- ScAlInN₃ (space group Cc): r2SCAN+rVV10 (remark: doubtful: it includes the strain energy of another functional's geometry) enthalpy of mixing ΔH_mix from the Cc end members ScIn₂N₃ and ScAl₂N₃ 25.95 meV per atom